Simulation summary

Crystal; Case; Functional; Remark; Result
H-terminated Ge(110) (one H per surface Ge atom); "etch step (*Ge)(*GeH)GeF2 → the surface without it + GeF2(g) (GeF2 leaving; once the site has reacted with 1 HF), 1.36 nm² cell"; transition-state theory on HSE06-D3(BJ)//r2SCAN+rVV10; r2SCAN+rVV10 missed its lab check on barriers; "log10 of the rate constant of crossing the barrier in s⁻¹ (25 °C) -13.7; log10 of the rate constant of crossing the barrier in s⁻¹ (250 °C) -1.7; log10 of the rate constant of crossing the barrier in s⁻¹ (600 °C) 4.6"
low-cristobalite SiO2(101) with 4.9 single silanol groups per square nanometre; "reaction O-TaCl4* + AlEt3 → O-TaEtCl3* + AlEt2Cl (ligand swap with a co-reactant; following O-H* + TaCl5 → O-TaCl4* + HCl; the grafted Ta is bonded to one O and one OH of the surface), 1.63 nm² cell"; transition-state theory on HSE06-D3(BJ)//r2SCAN+rVV10; "not checked against measurements; a lower path may exist; the products lie above the transition state"; "log10 of the rate constant of crossing the barrier in s⁻¹ (from the adsorbed state, 100 °C) 7.6; log10 of the rate constant of crossing the barrier in s⁻¹ (from the adsorbed state, 200 °C) 8.6; log10 of the rate constant of crossing the barrier in s⁻¹ (from the adsorbed state, 300 °C) 9.3; log10 of the rate constant of crossing the barrier in s⁻¹ (from the adsorbed state, 400 °C) 9.7"
hydroxylated α-Al2O3(0001), with 15.3 bridging OH per nm²; "reaction O-H* + (O)2Ta(NMe2)3* → (O)3Ta(NMe2)2* + HNMe2 (later ligand exchange; following O-H* + Ta(NMe2)5 → O-Ta(NMe2)4* + HNMe2 and then O-H* + O-Ta(NMe2)4* → (O)2Ta(NMe2)3* + HNMe2; the grafted Ta is bonded to two O and one OH of the surface), 1.37 nm² cell"; transition-state theory on RPBE//r2SCAN+rVV10; "r2SCAN+rVV10 missed its lab check on barriers; the products lie above the transition state"; "log10 of the rate constant of crossing the barrier in s⁻¹ (100 °C) 8.0; log10 of the rate constant of crossing the barrier in s⁻¹ (200 °C) 8.9; log10 of the rate constant of crossing the barrier in s⁻¹ (300 °C) 9.6; log10 of the rate constant of crossing the barrier in s⁻¹ (400 °C) 10.0"
β-Si3N4(0001) slab with 6.0 NH2 and 6.0 NH surface sites per nm²; "reaction N-Zr(NEtMe)3* + NH3 + NH3 → N-Zr(NH2)(NEtMe)2* + HNEtMe + NH3 (co-reactant's ligand exchange; following N-H* + Zr(NEtMe)4 → N-Zr(NEtMe)3* + HNEtMe; the grafted Zr is bonded to one NH and one NH2 of the surface), 1.50 nm² cell"; transition-state theory on HSE06-D3(BJ)//r2SCAN+rVV10 with a ωB97M-V cluster correction; "r2SCAN+rVV10 missed its lab check on barriers; a higher saddle may lie on the way"; "log10 of the rate constant of crossing the barrier in s⁻¹ (from the adsorbed state, 100 °C) -6.4; log10 of the rate constant of crossing the barrier in s⁻¹ (from the adsorbed state, 200 °C) -2.6; log10 of the rate constant of crossing the barrier in s⁻¹ (from the adsorbed state, 300 °C) -0.1; log10 of the rate constant of crossing the barrier in s⁻¹ (from the adsorbed state, 400 °C) 1.6"
H-terminated Si(111) except at the reaction site; reaction Si3H8(g) → SiH(SiH3)2* + H* (dissociative adsorption) at two neighbouring top atoms (bare Si and bare Si), 1.15 nm² cell; transition-state theory on rev-vdW-DF2//r2SCAN+rVV10; "r2SCAN+rVV10 missed its lab check on barriers; a lower path may exist"; log10 of the rate constant of crossing the barrier in s⁻¹ (from the adsorbed state, 1000 °C) 12.3
hydroxylated m-HfO2(001), OH_br density = 7.6 nm⁻² (br = bridging); reaction O-H* + MgCp2 → O-Mg(C5H5)* + CpH (first ligand exchange), 1.06 nm² cell; transition-state theory on HSE06-D3(BJ)//r2SCAN+rVV10; "r2SCAN+rVV10 missed its lab check on barriers; a higher saddle may lie on the way"; "log10 of the rate constant of crossing the barrier in s⁻¹ (from the adsorbed state, 100 °C) 8.8; log10 of the rate constant of crossing the barrier in s⁻¹ (from the adsorbed state, 200 °C) 9.6; log10 of the rate constant of crossing the barrier in s⁻¹ (from the adsorbed state, 300 °C) 10.1; log10 of the rate constant of crossing the barrier in s⁻¹ (from the adsorbed state, 400 °C) 10.5"
otherwise H-covered 4H-SiC(0001) with bilayer steps; "reaction SiH2Cl* + H* → SiH2* + HCl(g) (elimination from an adsorbed fragment; the group's Cl leaves with the other site's H, and its Si atom bonds to that site) at an atom of a step's edge and a top atom bonded to it (C-SiH2Cl and Si-H), 2.62 nm² cell"; transition-state theory on ωB97M-V//r2SCAN+rVV10 with a CCSD(T) cluster correction; "not checked against measurements; the reference surface relaxed to a lower form"; "log10 of the rate constant of crossing the barrier in s⁻¹ (1100 °C) 2.6; log10 of the rate constant of crossing the barrier in s⁻¹ (1350 °C) 4.4; log10 of the rate constant of crossing the barrier in s⁻¹ (1600 °C) 5.7"
AlN(10-10) surface with one terminal Al-F bond per top-layer Al and one terminal N-H bond per top-layer N; etch step *AlF + *N + HF(g) + H2O(g) → *AlF-F + *N-H + H2O(g), where F is shared with Al (HF splitting its H-F bond over AlF and N, with H2O as the proton's relay), 0.93 nm² cell; transition-state theory on HSE06-D3(BJ)//r2SCAN+rVV10; "not checked against measurements; the products lie above the transition state"; "log10 of the rate constant of crossing the barrier in s⁻¹ (from the adsorbed state, 25 °C) -29.5; log10 of the rate constant of crossing the barrier in s⁻¹ (from the adsorbed state, 250 °C) -12.4; log10 of the rate constant of crossing the barrier in s⁻¹ (from the adsorbed state, 600 °C) -3.3"
clean In-adatom InN(0001)-(2×2) surface; "reaction N2H4(g) → NH2* + NH2* (dissociative adsorption; NH2 goes to the In rest atom and NH2 to the In adatom) at an adatom and the nearest rest atom (bare In and bare In), 1.30 nm² cell"; transition-state theory on rev-vdW-DF2//r2SCAN+rVV10; "r2SCAN+rVV10 missed its lab check on barriers; a structure isn't fully relaxed"; "log10 of the rate constant of crossing the barrier in s⁻¹ (from the adsorbed state, 400 °C) 6.7; log10 of the rate constant of crossing the barrier in s⁻¹ (from the adsorbed state, 550 °C) 8.0; log10 of the rate constant of crossing the barrier in s⁻¹ (from the adsorbed state, 700 °C) 8.9"
OH/H-terminated GaAs(110), with one OH per surface Ga and one H per surface As; reaction O-H* + Ti(NMe2)4 → O-Ti(NMe2)3* + HNMe2 (first ligand exchange), 1.35 nm² cell; transition-state theory on r2SCAN+rVV10; this method missed its lab check on barriers; "log10 of the rate constant of crossing the barrier in s⁻¹ (from the adsorbed state, 100 °C) 10.1; log10 of the rate constant of crossing the barrier in s⁻¹ (from the adsorbed state, 200 °C) 10.6; log10 of the rate constant of crossing the barrier in s⁻¹ (from the adsorbed state, 300 °C) 10.9; log10 of the rate constant of crossing the barrier in s⁻¹ (from the adsorbed state, 400 °C) 11.1"